TM predicts that Cu3Au-type MnNi<sub>3</sub> (-1.6% biaxial strain parallel to (001)) has a calculated electronic band gap of 0.00 eV. Experiment gives unstrained MnNi3 (ordered fcc, Pm-3m) a band gap of 0 eV (metallic, no gap). r2SCAN+D3(BJ)-ATM predicts that ordered Mg<sub>0.25</sub>Cd<sub>0.75</sub>Te [P3m1] has a calculated electronic band gap of 1.55 eV. optPBE-vdW predicts that In<sub>6</sub>PSb<sub>5</sub> [C222] (at 2 GPa) has a lowest optical phonon frequency at Γ (imaginary shown as negative) of 30.21 cm⁻¹. r2SCAN gives ordered K<sub>0.5</sub>Rb<sub>0.5</sub>AgO<sub>2</sub> [Amm2] (at 10 GPa) a V/N of 14.9 Å³/atom.